{"compound": "triclinic Ga2MgTeSe3", "space_group": "P1", "method": "r2SCAN and r2SCAN+rVV10", "remark": "signs depend on the cell's orientation", "electronic part of the linear electro-optic coefficient r41 [pm/V]": -3.27, "electronic part of the linear electro-optic coefficient r52 [pm/V]": -3.24, "electronic part of the linear electro-optic coefficient r63 [pm/V]": -3.42, "electronic part of the linear electro-optic coefficient r23 [pm/V]": -1.03, "electronic part of the linear electro-optic coefficient r11 [pm/V]": -0.85, "electronic part of the linear electro-optic coefficient r53 [pm/V]": -0.68}
{"compound": "NaP15", "space_group": "P-1", "system": "electrons", "method": "HSE06 + spin-orbit coupling", "thermoelectric power at 600 K and a carrier density of 1e+18 cm⁻³ [μV/K]": -644, "thermoelectric power at 600 K and a carrier density of 1e+19 cm⁻³ [μV/K]": -446, "thermoelectric power at 600 K and a carrier density of 1e+20 cm⁻³ [μV/K]": -252, "thermoelectric power at 600 K and a carrier density of 1e+21 cm⁻³ [μV/K]": -97}
{"compound": "cubic Pt-Ag compound PtAg3", "space_group": "Pm-3m", "system": "Pt 4f core electrons, reference: platinum, in space group 225", "method": "r²SCAN", "binding energy relative to the Fermi level [eV]": 70.45, "core-level shift [eV]": -0.62, "initial-state term of the binding energy shift ΔE_B [eV]": -1.27, "screening correction to the initial-state core-level shift [eV]": 0.65}
{"compound": "γ-molybdenum monocarbide", "space_group": "P-6m2", "method": "r²SCAN", "energy of the highest-frequency phonon mode [meV]": 90}
{"compound": "trigonal lithium thallium rhodium bromide LiTl2RhBr6", "space_group": "P-3m1", "method": "r2SCAN+rVV10", "averaged Li self-IFC [N/m]": 28, "averaged Tl self-IFC [N/m]": 14, "averaged Rh self-IFC [N/m]": 274, "averaged Br self-IFC [N/m]": 71}
{"compound": "Ba2CaAl2P4", "space_group": "C2/m", "method": "r2SCAN+rVV10", "rms displacement of Ba along the a axis at 298 K [Å]": 0.102, "u_rms(Ba) along b at 298 K [Å]": 0.103, "root-mean-square displacement of barium along the c axis at 298 K [Å]": 0.104, "rms displacement of Ca along the a axis at 298 K [Å]": 0.097, "u_rms(Ca) along b at 298 K [Å]": 0.088, "root-mean-square displacement of calcium along the c axis at 298 K [Å]": 0.092}
{"compound": "tetragonal CdBeSi2P4", "space_group": "I-4", "method": "r²SCAN", "averaged Be self-IFC [N/m]": 110, "averaged Cd self-IFC [N/m]": 128, "averaged Si self-IFC [N/m]": 242, "averaged P self-IFC [N/m]": 206}
{"compound": "monoclinic copper germanium sulfide", "method": "r2SCAN + spin-orbit coupling", "remark": "The undoped crystal's own electrons and holes change the coefficient by 10 μV/K or more up to 10¹⁹ per cm³ at 600 K and up to 10¹⁹ at 900 K, and the second set's often at heavier doping and lower temperature too. Those values, of which some even have their sign reversed, hang on the gap, and on giving electrons and holes the same relaxation time. r2SCAN usually makes a gap too narrow. HSE06 gives these bands a gap of 1.20 eV", "zero-doping Seebeck coefficient at 300 K in the third most conductive principal direction [μV/K]": -632, "zero-doping Seebeck coefficient at 600 K in the third most conductive principal direction [μV/K]": -261, "zero-doping Seebeck coefficient at 900 K in the third most conductive principal direction [μV/K]": -140}